| Crystal | Symmetry | System | Functional | Remark | Result |
|---|---|---|---|---|---|
| non-crystalline In–Ga–Zn oxide with [In]:[Ga]:[Zn] = 3:2:1 | - | In atom (bonded to 5 O; 2.67 Å from the defect) at an O vacancy (charge +2; the missing O was bonded to 4 In; nearest metals In at 2.4 Å, In at 2.4 Å, In at 2.6 Å, In at 2.7 Å and Ga at 3.3 Å) | HSE06 on r2SCAN geometries | such values missed their lab check, which had only other elements; a learned potential made the glass; includes a lasting rearrangement of the glass | C_Q(¹¹⁵In) 191 MHz |
| SiOCN glass (H atomic fraction 11%, model stoichiometry Si40O40N18C10H14) | - | reaction Si-N + HBr → Si-Br + H-N of one molecule with one Si-N bond, at one 1.78 Å bond picked as typical, with the attacked Si bonded to 1 O, 2 N and 1 C, and the leaving N to 3 Si at angles of 109° and 126° to the bond | r2SCAN on r2SCAN+rVV10 geometries | not checked against measurements; the glass is a bond-switching model | initial-state energy (molecule next to the bond) referenced to the free gas and the bare glass -0.28 eV |
| non-crystalline In–Ga–Zn oxide with [In]:[Ga]:[Zn] = 1:3:6 | - | O atom (bonded to 4 Zn; 3.69 Å from the defect) at an O vacancy (charge +2; the missing O was bonded to 1 Ga and 2 Zn; nearest metals Zn at 1.8 Å, Ga at 2.4 Å, Zn at 2.5 Å, Zn at 2.7 Å and Ga at 2.8 Å) | r²SCAN | such values missed their lab check; a learned potential made the glass; includes a lasting rearrangement of the glass | ¹⁷O NMR quadrupolar coupling parameter C_Q 2.19 MHz; asymmetry parameter η of the electric field gradient tensor 0.53 |
| Mo(110) (clean surface) | - | ordered monolayer of the thiol C6HF5S (R-SH → RS* + ½ H2, R = pentafluorophenyl), 4.09 molecules per nm², 2 per cell | optB88-vdW on rev-vdW-DF2 geometries | not checked against measurements | energy of reaction per attached molecule starting from the unfunctionalised substrate and the gas (negative if downhill) -2.82 eV |
| reactant complex (RC) for the ligand-exchange reaction Sn(C2H5)2(CH3)2 + Zn(C2H5)2 → Sn(C2H5)3(CH3) + Zn(C2H5)(CH3) in the gas phase | - | singlet | PW6B95-D3(BJ)//ωB97X-D3(BJ) | not checked against measurements | H(298 K) − ΣH(free reactants, 298 K) -18.9 kJ mol⁻¹ |
| elementary step Al(C2H5)3* ⟶ Al(C2H5)2* + C2H5* on Al3Ta(110) (Al termination) precovered with 5.0 C2H5/nm² | - | 1.4 nm² cell | harmonic transition-state theory on RPBE//rev-vdW-DF2 | the layer rearranges into a higher form than its reference, and a lower one may exist; no saddle, and the path may rise further; may be too fast, as any rise to the separated fragments isn't counted | log10 of the probability of reaction per impinging gas molecule at 300 °C, provided the layer does not block it -48.1 |
| zinc-blende InP | - | indium antisite on the phosphorus site (In_P), charge 0, spin 1, about C3v symmetry, nucleus: P with 4 In at 2.55 to 2.56 Å, 8.37 Å from the atom with the most spin, mean of 6 alike | r2SCAN on HSE06 geometries | the isotropic part lacks core polarization | isotropic component of the phosphorus-31 hyperfine tensor 10.7 MHz; anisotropic part of the ³¹P hyperfine tensor, (A∥ − a_iso)/2 3.45 MHz |
| amorphous ternary oxide containing indium and gallium in a mole ratio of 1 to 5 | - | O atom (bonded to 3 Ga; 2.84 Å from the defect) at an O vacancy with two H 4.2 and 7.2 Å away (charge +2; as one H on metal and a hydroxyl; the missing O was bonded to 3 Ga; the metals nearest to the vacant site are Ga at 1.9 Å, Ga at 2.2 Å, Ga at 2.3 Å, Ga at 3.0 Å and Ga at 3.0 Å) | LAK on r2SCAN geometries | such values missed their lab check; a learned potential made the glass | ¹⁷O NMR quadrupolar coupling parameter C_Q 5.17 MHz |
| alpha-quartz GeO2 | P3121 | interstitial Au | r2SCAN with HSE06 band edges | a lower state may be missing; the carriers may be the host's own; a charge may not be stable | highest stable charge state 3 e |
| wurtzite GaN | - | palladium-for-gallium substitution (Pd_Ga), charge -1, spin 1, about Cs symmetry, nucleus: Ga with 4 N at 1.91 to 1.95 Å, 3.19 Å from the atom with the most spin | HSE06 | the isotropic part lacks core polarization | principal value of A(⁶⁹Ga) closest to zero -8.72 MHz; ⁶⁹Ga principal hyperfine coupling constant (second largest in magnitude) -10.8 MHz; largest-magnitude principal value of the ⁶⁹Ga hyperfine tensor -12.0 MHz |
| α-SnO | P4/nmm | K on Sn's site, charge -1, atom: Sn with 4 O at 2.15 to 2.30 Å, 3.7 Å from the defect | HSE06 ΔSCF on r2SCAN geometries | such values missed their lab check, which had only other elements | Sn 3d binding energy shift with respect to the pristine bulk -0.39 eV |
| hydroxylated ZrO2(-111) (monoclinic) with 2.3 terminal OH, 2.3 bridging OH and 2.3 H2O per square nanometre | - | reaction O-H* + AlMe2(OiPr) → O-AlMe(OiPr)* + CH4 (first ligand exchange), 1.33 nm² cell | r2SCAN+rVV10 | this method missed its lab check on barriers | ETS relative to separated reactants -1.92 eV; reverse barrier height with respect to the products in their adsorbed state 2.31 eV |
| clean strained Si(001)-(2×1), ε∥ = −1.5% | - | reaction N (adatom) + Si (top layer) → N (top layer) + Si (adatom) (an adatom's exchange into the top layer), 2.29 nm² cell | rev-vdW-DF2//r2SCAN+rVV10 | not checked against measurements; may be too high, as neighbouring dimers tilt alike at a saddle | forward activation energy, maximum minimum-to-transition-state rise 0.82 eV; reverse activation barrier, largest minimum-to-saddle rise 0.49 eV |
| Ge monovacancy in the vicinity of the Si0.75Ge0.25(110)/SiO2 interface with Si0.75Ge0.25 epitaxially strained to Si | - | 2.9 Å into the Si0.75Ge0.25 from interface 1, at a site bonded to 1 Ge + 3 Si | HSE06 | one site in one model; this method missed its lab check | A_iso(29Si) of the atom with the highest spin population, q = +1 -171.7 MHz |
| 4H-SiC | P63mc | vacancy of Si next to interstitial F, on the quasi-cubic site of Si, net spin 2 μB at charge -1 and 1 μB at charge -2 | r²SCAN | the spin is unsure; the carrier changes its orbital on the way; such barriers missed their lab check, and real ones can be far lower | Marcus barrier for electron capture in charge state -1 0.01 eV |
| hydroxylated hexagonal La2O3(0001) (10.0 OH/nm²) | - | O atom (in C2H3O2; bonded to C, and to La of the surface; accepting an H bond from O; one of 2 alike) of reacted acetic acid (split into C2H3O2 (on La) and H (on O)), coverage 0.83 per nm² | r2SCAN on r2SCAN+rVV10 geometries | one of several forms of this termination; the surface is metastable, as it has a lower form; other products may be lower; a little less sure, as it converged slowly | Bader charge on O in the core-hole state, including the charge of the hole -0.74 e; Bader electrons gained by the adsorbate upon core-hole creation (overestimates the charge transfer) 0.15 |